Simulation summary

Within HSE, a lanthanum-for-germanium substitution in zinc-blende Ge0.5Si0.5 (chemically ordered cell, net defect charge -1, La relaxes to a quasi-interstitial position next to its vacated site) (remark: from a small supercell, whose images affect the defect strongly; rough, as an atom is too loosely held to be harmonic) is found to have a La self-force constant along the softest principal axis of 4.7 eV/Å², a La self-force constant in the principal direction of intermediate stiffness of 5.6 eV/Å² and an on-site spring constant k_max of lanthanum in the direction of greatest stiffness of 13.3 eV/Å².